DFT results

[TASK] O_i point defect near the interface of a-HfO2 on a-InGa3Zn2O8, 0.0 Å into amorphous HfO2 from interface 2, bonded to 2 O at charge +2 and to 2 Hf + 1 In + 1 Zn at charge -2 (remark: one site in one model; includes a wider rearrangement of the stack; the defect moves or rebonds away from this site; not converged with the cell's size; its depth differs with its charge; the same calculation in HSE06 missed its lab check): effective correlation energy U (charge 0) = 1.19 eV
[r²SCAN ΔSCF on r²SCAN+rVV10 geometries] hydroxylated α-Al2O3(0001) (15.3 bridging OH/nm²), C atom (in a molecule with no bond to the surface; bonded to 2 C and S) of intact adsorbed PhSH, coverage 0.73 × 10¹⁴ cm⁻² (remark: its lab check passed, but had no case like this): core-level C 1s binding energy (from the vacuum level of the adsorbate-free surface, calibrated to one measured line) = 290.05 eV
[r²SCAN+rVV10] a parallel bilayer of WSi2N4 in AbBcBbA BcCaCcB stacking, at +4% biaxial strain, sites lettered from the bottom, anions in capitals (remark: not checked against measurements): interlayer spacing between the facing atomic planes = 2.973 Å, electrostatic potential step (vacuum above minus below) = 205.0 mV, interlayer shear mode of rigid layers = 17.7 cm-1, interlayer breathing mode of rigid layers = 28.9 cm-1, mean electrostatic potential at the upper layer's atoms minus the lower's = 200.3 mV, electron transfer from the lower layer to the upper = -4.28 ×10¹² cm⁻²
[PBE0-D3(BJ)/SMD//B3LYP-D4] aqueous Ge-Si scission with F⁻ as the etching species (Ge(SiH3)(OH)F-SiH3 cluster for SiGe), plus 3 explicit H2O, etchant conc. 1 M, proceeding associatively (remark: this method missed its lab check; B3LYP-D4 and ωB97M-V disagree, so the saddle may be misplaced; ωB97M-V's barriers for Ge and SiGe are far above those from measured etch rates): Gibbs energy barrier at 25 °C (largest rise from the reactants or any minimum reached first) = 134.6 kJ/mol, log10 of the Eyring rate per bond in s⁻¹ (25 °C, 1 mol/L of etchant) = -10.8
[RPBE on rescaled rev-vdW-DF2 geometries] outward diffusive transport of hydrogen at the stepped (211)-oriented Rh surface, absorbed H (up to 2.15 Å deep) to adsorbed, each in its lowest-energy site, 1.4 atoms/nm² (remark: the same calculation in rev-vdW-DF2 missed its lab check): overall barrier (without zero-point energy) = 0.07 eV
[r²SCAN on HSE06 geometries] bixbyite In2O3, N_{O}–N_{O} pair, charge +2, spin 1, about C2 symmetry, nucleus: O with 4 In at 2.10 to 2.28 Å, 3.25 Å from the atom with the most spin, mean of 2 alike (remark: in a test radical the isotropic part was over 25% off the all-electron value): isotropic ¹⁷O hyperfine coupling a = -5.18 MHz, axial ¹⁷O hyperfine coupling b (A∥ = a + 2b) = -1.35 MHz
[DD-r²SCAN] α-quartz SiO2 [P3221], N_{O}–S_{O} pair, most favourable atomic arrangement for each defect charge (remark: its two charges lie on unlike sites or axes; not checked against measurements): transition level above valence band (+1/0) = 4.57 eV, pressure coefficient of the transition level's height above the valence band (+1/0) = 176 meV/GPa, pressure coefficient of the transition level's depth below the conduction band (+1/0) = -47 meV/GPa
[optB88-vdW//rev-vdW-DF2] NH3 on Br-precovered Mo(321) (7.2 Br/nm²), cell cross-section 1.11 nm^2 (remark: the same calculation in rev-vdW-DF2 missed its lab check on clean surfaces): adsorption energy (negative if bound) = -1.10 eV, change in adsorption energy from the clean surface (positive if weaker) = 0.09 eV
[DD-r²SCAN] anatase TiO2, N_{O} center, spin-polarized, total moment 2 μB at charge state +3 and 1 μB at charge state +2, not the lowest-energy structure but a metastable one at charge state +3 (remark: one charge is never the lowest (negative U); one vibration describes it poorly; such barriers missed their lab check, and real ones can be far lower): classical capture barrier from the configuration-coordinate curves (electron capture at charge +3) = 0.25 eV, Marcus capture barrier (electron capture at charge +3) = 0.13 eV
[transition-state theory on RPBE with r²SCAN+rVV10's prefactor] a single Ni adatom at an A step (with a square microfacet) of Cu(111) (remark: the same calculation in r2SCAN+rVV10 missed its lab check on barriers): rate per path of hopping along the step's foot (25 °C) = 380000 s⁻¹, rate per path of hopping along the step's foot (100 °C) = 9.8e+06 s⁻¹, rate per path of hopping along the step's foot (250 °C) = 4.1e+08 s⁻¹, rate per path of hopping along the step's foot (400 °C) = 3.2e+09 s⁻¹
[LAK on r²SCAN geometries] amorphous oxide with a metal composition of In:Ga:Zn = 2:1:3, O atom (bonded to 2 In and 1 Ga; 2.83 Å from the defect) at interstitial H (charge -1; as a hydroxyl; nearest metals Zn at 2.4 Å, Ga at 2.5 Å, Ga at 2.5 Å, Ga at 2.6 Å and Zn at 3.3 Å) (remark: such values missed their lab check; a learned potential made the glass; metals trap two of the electrons, and in HSE06 such forms are almost never as stable as charge +1; includes a lasting rearrangement of the glass; the sign means little, as η is near 1): quadrupole coupling C_Q of ¹⁷O = -4.77 MHz
[PBEsol on HSE06 geometries] monoclinic ZrO2 [P21/c], Te_{O} center, charge -1, spin 1/2, on the O site with 3 Zr at a mean 2.09 Å, about C1 symmetry, nucleus: Zr with 7 O at 2.06 to 2.26 Å, 3.22 Å from the atom with the most spin (remark: not checked against measurements): quadrupole coupling eQVzz/h of ⁹¹Zr = -32.1 MHz